We ran PBEsol+U on Si substituting for Ga in GaFeO3 in R32 (1 in 8) (remark: not the ground state) and found that its net spin moment of the cell is 39 μB and its largest spin moment on one atom is 4.221 μB.
When a Se substitutional on Br (SeBr) in double perovskite Cs2AgInBr6 (Se doping level: 8.33%) is calculated with r2SCAN meta-GGA, the net spin moment of the cell is 1 μB and the largest spin moment on one atom is 0.472 μB.
We ran r2SCAN meta-GGA on the neutral P vacancy (VP) (site 1 of 2) in Ga2 N1 P1 in P3m1 (periodic cell with 32 atoms) (remark: doubtful) and found that its net spin moment of the cell is 0.389 μB and its largest spin moment on one atom is 0.046 μB.
When the neutral N vacancy (VN) (site 2 of 8) in Ge3 N8 Si2 Sn1 in Pm (periodic cell with 28 atoms) is calculated with DFT (PBE), the net spin moment of the cell is 0.959 μB and the largest spin moment on one atom is 0.526 μB.
We ran DFT (PBE) on an As substitutional on C (AsC) in 3C-GeC (1-in-16 replacement) (remark: doubtful) and found that its net spin moment of the cell is 0.343 μB and its largest spin moment on one atom is 0.003 μB.
When a Se substitutional on Cl (SeCl) in vacancy-ordered double perovskite Rb2PtCl6 in Fm-3m (Se doping level: 4.17%) is calculated with DFT (PBE), the net spin moment of the cell is 1 μB and the largest spin moment on one atom is 0.872 μB.
When the neutral Mg vacancy (VMg) in ringwoodite (Mg2SiO4) (periodic cell with 56 atoms) is calculated with DFT-LDA, the net spin moment of the cell is 2 μB and the largest spin moment on one atom is 0.244 μB.
We ran PBE+D3(BJ) on Ta substituting for W (next to 3 S and 3 Se) in WMoSSe3 in P3m1 (1 in 6) (remark: doubtful) and found that its net spin moment of the cell is 0.200 μB and its largest spin moment on one atom is 0.036 μB.